Calculated properties

compound	symmetry	theory	density [g/cm³]	energy above competing phases [meV/atom]	cohesive energy [eV/atom]	states at Fermi level [per eV per atom]
Cu2Gd	No. 191	r2SCAN meta-GGA	8.50	9	4.13	0.46